Simulation summary

RuAl [Pm-3m], step along [1-10] on the (110) surface, unreconstructed, one layer high, from the vicinal (2 2 -1) surface with terraces 6.0 Å wide, second lowest-energy edge termination in PBEsol at midway chemical potentials, whose least coordinated atom is Ru with 7 neighbours, with 0.5 fewer Al atoms per period than the crystal and its terraces would have, for the Ru atom with 10 neighbours within 3.09 Å by DFT-PBEsol => outward displacement from the bulk position normal to the vicinal surface -0.05 Å, average change from bulk in the lengths of bonds to neighboring atoms -1.9 %, centre of gravity of the occupied d states referenced to the Fermi energy -2.05 eV